Computed values

According to HSE06 (partly with r2SCAN force constants) + T-matrix and Boltzmann transport, In(Si) in diamond cubic elemental silicon (space group Fd-3m, cubic) (charge -1, no free-carrier scattering) (remark: the same calculation in r2SCAN missed its lab check on dopants that give free carriers) has a lattice thermal conductivity at 300 K (1e17 defects/cm³) of 173 W/(m K), a lattice thermal conductivity at 300 K (1e18 defects/cm³) of 166 W/(m K), a lattice thermal conductivity at 300 K (1e19 defects/cm³) of 138 W/(m K), a lattice thermal conductivity at 300 K (1e20 defects/cm³) of 76.1 W/(m K) and a lattice thermal conductivity at 300 K (1e21 defects/cm³) of 26.2 W/(m K).

At the r2SCAN-D4//ωB97X-D3(BJ) level, electron-attachment-induced OH loss from gas-phase GaCl(OH)2 giving GaCl(OH)⁻ (remark: not checked against measurements) shows a thermochemical threshold energy at 0 K of 1.57 eV.